When [WO(C6H6O7)(OH)(H2O)](aq) (distorted octahedral, doublet, ligand bound by 1 alcohol OH and 2 carboxyl O, protonated at carboxyl O and coordinated alcohol O; ligand, in any protonation state: citrate) is calculated with ωB97M-V/SMD//B3LYP-D4 with no outer waters, the W spin population is 0.95.